Calculated properties

Ir(111) slab with a CHC adsorbate layer, 1.03 nm² cell by rev-vdW-DF2 -> mean formation energy per adsorbate (1.0 per nm², against CH4(g) and H2(g)) 2.51 eV, mean formation energy per adsorbate (1.9 per nm², against CH4(g) and H2(g)) 2.59 eV, mean formation energy per adsorbate (2.9 per nm², against CH4(g) and H2(g)) 2.65 eV, mean formation energy per adsorbate (3.9 per nm², against CH4(g) and H2(g)) 2.70 eV
Cl-covered Mo(110) surface (atomic Cl adlayer), 1.12 nm² cell by optB88-vdW//rev-vdW-DF2 -> mean formation energy per adsorbate (10.7 per nm², against Cl2(g)) -2.55 eV, mean formation energy per adsorbate (11.6 per nm², against Cl2(g)) -2.30 eV, mean formation energy per adsorbate (12.5 per nm², against Cl2(g)) -2.13 eV